crystal  space group  system  theory  remark  result
BaMgCu(101) surface  P4/nmm  7.8 Å slab  r²SCAN  -  ⟨d_NN⟩ 2.847 Å; distance between the top and bottom atomic planes of the slab 6.882 Å; separation of the closest pair of atoms 2.571 Å
Y2Rh3Si  P63/mmc  neutral Rh vacancy (V_Rh), 36-atom cell, chemical potentials of the pure elements  r²SCAN  -  defect formation enthalpy ΔH_f 2.57 eV
Ti4AgZn  -  (110) film, about 8 Å thick, with Au for the outermost Ag  HSEsol  doubtful: the cells may be in different spin or electronic states, so their differences needn't come from the stated change  electron work function 3.93 eV
Ba3Pt4Sn4  I-42m  -  GGA-PBEsol  -  mean density of states in a window of roughly ±0.4 eV centred on E_F 0.625 states/eV per atom
La2Y4Sn3O2(101) surface  I4/mmm  4.6 Å slab  HSE  -  electron work function 2.68 eV
L10 VRh(101) surface  -  8.7 Å slab  r²SCAN  -  ⟨d_NN⟩ 2.542 Å; distance between the top and bottom atomic planes of the slab 6.379 Å; separation of the closest pair of atoms 2.521 Å
TaPt2  I4/mmm  (001) surface, 12.6 Å film  r²SCAN  -  E_surf 2.42 J m-2
Sc2InN3  Cmcm  -  r2SCAN+D3(BJ)-ATM  -  cell volume per atom 11.7 Å3/atom
ScIn  P4/mmm  neutral In vacancy (V_In), supercell size: 32 atoms, chemical potential limit: Sc-rich  GGA-PBEsol  -  defect formation enthalpy ΔH_f 1.18 eV
In2TeS4  I4/m  -  PET-OMat-S (machine-learned potential)  -  K_0 14 GPa
Ca3Ag3Ga  P-1  Hg substituting for Ga, 1 in 4  GGA-PBEsol  -  mean density of states in a window of roughly ±0.4 eV centred on E_F 0.571 states/eV per atom
CaLa2Ru  C2/m  neutral Ru-on-La antisite (Ru_La) (3-fold site), 24-atom simulation cell  r2SCAN+SOC  -  mean density of states in a window of roughly ±0.4 eV centred on E_F 0.821 states/eV per atom